First-principles data

Compound  System  Functional  Remark  Average ICOHP per intact In–P backbond prior to modification, for raised surface In coordinated to 2 added Br [eV]  Mean post-modification ICOHP of the unbroken back bonds to phosphorus for a lifted surface indium atom bonded to 2 of the added bromine atoms [eV]
initially bare InP(110), after adsorbing 2.7 Br per nm²  1.47 nm² cell  r²SCAN+rVV10  a rebuilt layer, which a real surface needn't reach; from a provisional projection  -5.07  -4.20